Simulation summary

r2SCAN+rVV10 run on antipolar Pbca phase of ZrO2 with 3.12% of anion sites occupied by N and 1.56% of O sites left vacant for charge compensation, clamping: polar-phase (111) plane at 0% biaxial strain, orientation: lowest in energy for this phase, cell: Zr32O61N2 finished: mean atomic charge of Zr from Bader analysis = 2.67 e, mean atomic charge of O from Bader analysis = -1.35 e, mean atomic charge of N from Bader analysis = -1.68 e
r2SCAN+rVV10 run on antipolar Pbca phase of ZrO2, polar-phase (101) in-plane lattice, ε∥ = -3%, this phase in its lowest-energy epitaxial orientation finished: mean atomic charge of Zr from Bader analysis = 2.68 e, mean atomic charge of O from Bader analysis = -1.34 e